Computed values

Na₃AgIn₂ [#227], neutral V_Ag defect, 24-atom simulation cell, with respect to the elemental phases | LAK (remark: doubtful: it includes the strain energy of another functional's geometry) | formation energy E_f: 0.4 eV
In₄PSbAs₂ [#25] | PBE | cell volume per atom: 31 A^3/atom
In [R-3m], neutral In vacancy, 27-atom cell, from the pure elements | PBEsol | formation energy E_f: 0.4 eV [measured: In (I4/mmm): vacancy formation energy = 0.55 eV (positron angular correlation)]
FeCoPdNi [Pmmm], Ag substituting for Fe, 25% Ag | PBE | DOS within ~0.4 eV of E_F: 0.936 states/eV per atom | spin polarization near E_F: -61.38 % | total spin magnetic moment of the cell: 19.23 Bohr magnetons | maximum atom-resolved spin moment: 2.871 Bohr magnetons
hcp Fe, (0001) slab, film thickness 21.1 Å | LDA (remark: doubtful) | DOS within ~0.2 eV of E_F: 1.358 states/eV per atom
LuBa₂Cu₃O₆ [#123], neutral Luᵢ defect, 48-atom simulation cell | r2SCAN | maximum change in position of a host atom: 0.767 Å
Y₂ScAlN₄ [#8] | PBE | average distance between Y and its 4 nearest neighbours: 2.272 Å
CdMn₃Te₄ [#164], (10-10) slab, film thickness 7.3 Å | PBE (remark: not the ground state) | electron work function: 4.7 eV
rutile VO2 [P42/mnm], (001) surface, 5.6 Å film | MACE-MPA-0 (machine-learned potential) | specific surface energy: 1.1 J/m²
Sc₂InGaN₄ [#123], (110) slab, film thickness 11.2 Å | PBEsol | average nearest-neighbour interatomic distance: 2.150 Å | geometric slab thickness excluding atomic radii: 9.190 Å | closest atom–atom distance: 2.066 Å
BN [#187], atomically thin sheet, N = 3 layers | LDA | CBM depth below vacuum: 1.8 eV [measured: BN (cubic, F-43m): electron affinity = -0.3 eV]
Mo2TeS3 [Cm] | PBE+D3(BJ) | average interlayer spacing: 6.333 Å